{"compound": "Mn14CrCo", "space_group": "P4/mmm", "system": "under 12 GPa", "method": "r2SCAN meta-GGA", "volumetric strain [%]": -3.587}